First-principles data

crystal, symmetry, case, functional, remark, result
free-standing (001) slab of polar orthorhombic (Pca21) ZrO₂ with 6 cation layers, -, "c as the polar axis, per 1×2 cell of area 53 Å²: 2 Sc replacing Zr in the innermost layers, 1 O missing, negative surface decorated with 2 H⁺ and positive surface with as many OH⁻", r²SCAN on r²SCAN+rVV10 geometries, not checked against measurements; the doped film is only metastable; includes a lasting rearrangement of the host; includes a rearrangement of a face; sensitive to the arrangement of H; its sign can depend on which middle layer the dopants took, change in E_vac(positive polar face) − E_vac(negative polar face) due to doping -1.37 eV
Hf(NH₃)I* → Hf(NH₂)(HI)* on Hf/N-terminated HfN(100), -, -, RPBE//rev-vdW-DF2, "probably too high; only an estimate, as no saddle converged; a reactant or product has no intact minimum", "intrinsic activation energy of the surface step, from the adsorbed reactant 1.21 eV"
"elementary step SiCl₂SiCl₃* → SiCl₃* + SiCl₂* over (Ni,Si)-terminated NiSi(010) indexed with b < a < c", -, -, optB88-vdW//rev-vdW-DF2, not checked against measurements, reaction energy for separately adsorbed reactants and products -0.86 eV
InGaZnO₄ glass, -, "reaction Zn-O + NH3 → Zn-NH2 + H-O of one molecule with one Zn-O bond, bond length 1.97 Å (representative site), attacked Zn bonded to 5 O, leaving O bonded to 1 Ga, 1 Zn and 1 In, angles to the bond 99° and 126°", transition-state theory on r²SCAN+rVV10, "not checked against measurements; a learned potential made the glass; other bonds change too; may be several orders of magnitude too high; the search is unsure in glasses with a metal; includes the molecule's move from another atom, where it may react more easily; the attacked bond doesn't fully break; no tunnelling or back reaction", "log10(k/s⁻¹) at 25 °C, with the molecule already next to the bond -6.8"
wurtzite GaN, P63mc, "F on N's site next to Zn on Ga's site, charge +1, atom: F with 3 Ga at 2.12 to 2.18 Å and 1 Zn at 2.43 Å, part of the defect", r²SCAN ΔSCF, "such values missed their lab check, which had only other elements", F 1s core-level binding energy shift relative to substitutional F on the N site in charge state +2 -0.48 eV; initial-state F 1s binding-energy shift with respect to the F_N defect with charge +2 -0.56 eV; final-state screening term in ΔE_B(F 1s) relative to F_N(q = +2) 0.08 eV
α-cristobalite SiO2(101) with 4.9 single silanols per nm², -, "band of the Si-O stretch of OH bonded to Si (mixed with the bend of OH bonded to Si; the lower in wavenumber of 2 such; one mode per cell) at the reacting site after the step O-MoCl4* + BEt3 → O-MoEtCl3* + BEt2Cl (earlier: MoCl5 binds at O-H and loses Cl as HCl), 1.6 nm² cell", rev-vdW-DF2, the product may have lower forms, mean length of the bonds involved in the stretch 1.641 Å
reaction Ti(N(CH3)2)3(Cp)* → Ti(cyclo[CCHCHCHCH])(N(CH3)2)3* + H* on Si-terminated C54-TiSi2(111) precovered with 4.4 I per nm², -, cell cross-section 1.82 nm^2, r²SCAN+rVV10//rev-vdW-DF2, "the same calculation in rev-vdW-DF2 missed its lab check on clean surfaces' barriers; the layer rearranges into a higher form than its reference, and a lower one may exist; the clean surface was searched harder than the layer; it binds differently on the clean surface", "transition-state energy relative to that on the clean surface, both referenced to the gas phase 0.78 eV"
SiHF(a) → SiH(a) + F(a) on the Pt(111) facet, -, -, harmonic transition-state theory on optB88-vdW//rev-vdW-DF2, the same calculation in rev-vdW-DF2 missed its lab check on barriers; the saddle has no imaginary mode on a rigid slab, "decadic logarithm of the forward rate coefficient in s⁻¹ at 200 °C -6.6; decadic logarithm of the forward rate coefficient in s⁻¹ at 300 °C -3.3; decadic logarithm of the forward rate coefficient in s⁻¹ at 400 °C -0.9; log10 of the reverse rate constant in s⁻¹ at 300 °C, per site at unit coverages 11.2"
gas-phase reaction Hf(CH3O)(MeCp)2(CH3) + cyclo[OSiH2OSiH2OSiH2] → Hf(OSiH2OSiH2OSiH2(cyclo[C(CH3)CHCHCHCH]))(CH3O)(MeCp)(CH3), -, second reactant: a molecular model of a siloxane ring of three Si; surface modeled: silica, ωB97M-V//ωB97X-D3(BJ), not checked against measurements; a far lower saddle may exist, enthalpy barrier at 298 K with respect to the free reactants on the singlet potential energy surface 156.3 kJ mol⁻¹
zinc-blende GaSb, F-43m, "Cr on Ga's site, net spin 3 μB at charge 0 and 4 μB at charge -1", HISS, may be a broken-symmetry spin state; from an extrapolated curve; such values missed their lab check, "lattice relaxation energy in charge state 0, starting from the relaxed structure of charge state -1 0.09 eV; HR factor, q = 0, starting at the q = -1 geometry 11"
Ti atom dissolved interstitially in amorphous Hf₄₁Si₁₁N₄₈, -, "relaxed from the largest voids, site-averaged", r2SCAN, a learned potential made the glass, electrons lost by Ti at its resting site (Bader analysis) 1.48 e; atoms-in-molecules (AIM) volume of Ti at its stable site 10.4 Å³; magnetic moment of Ti at rest (not at a saddle point) 0.2 μB; separation of the titanium atom from its closest neighbor in the relaxed state 2.00 Å
CF₃C(O)O on Ir(111) with 7.8 preadsorbed F atoms per nm², -, cell cross-section 1.03 nm^2, rev-vdW-DF2, -, net Bader charge of the adsorbate -0.37 e; ΔWF on adsorption -0.19 eV; top harmonic vibrational frequency of the adsorbed species 1495 cm^-1
amorphous GaZnO_x (Ga/Zn = 1/5), -, "Ga atom (bonded to 4 O; 2.80 Å from the defect) at interstitial H (charge +1; as a hydroxyl; nearest metals Zn at 2.4 Å, Zn at 2.5 Å, Zn at 2.6 Å, Zn at 2.6 Å and Ga at 2.8 Å)", HSE06 on r²SCAN geometries, such values missed their lab check; a learned potential made the glass, ⁷¹Ga quadrupole coupling constant (C_Q) -15.1 MHz
gaseous ZrCl2(OMe), -, name: dichloro(methoxo)zirconium, G0W0@ωB97X-D3(BJ)//ωB97X-D3(BJ), not checked against measurements, "vertical ionization energy from occupied level 7 (counted from the HOMO, degenerate levels as one) 13.0 eV; vertical ionization energy from occupied level 8 (counted from the HOMO, degenerate levels as one) 16.1 eV; vertical ionization energy from occupied level 9 (counted from the HOMO, degenerate levels as one) 16.2 eV; vertical ionization energy from occupied level 10 (counted from the HOMO, degenerate levels as one) 22.7 eV; vertical ionization energy from occupied level 11 (counted from the HOMO, degenerate levels as one) 24.2 eV; vertical ionization energy from occupied level 12 (counted from the HOMO, degenerate levels as one) 30.8 eV"
interfacial Si dangling bond with two Si and one Ge neighbours at HfO₂/SiO₂ on Si₀.₇₅Ge₀.₂₅(001) coherently strained to Si, -, "0.4 Å into the Si0.75Ge0.25 from interface 1, the upper (001) face of Si0.75Ge0.25 against SiO2, total charge 0, reaction: Si-H + H′2 → Si-H′ + HH′", HISS, one path at one site in one model; the same calculation in HSE06 missed its lab check, "energy difference between final and initial states, E_f − E_i 0.36 eV"
SiH4 adsorbed on Si-terminated IrSi(011) (axes b < a < c) precovered with 2.5 CH2CHCH2 per nm², -, 1.57 nm² cell, r²SCAN+rVV10//rev-vdW-DF2, the same calculation in rev-vdW-DF2 missed its lab check on clean surfaces; an adsorbed state may be short-lived, ΔE_ads relative to the clean surface (positive = weaker adsorption) 0.04 eV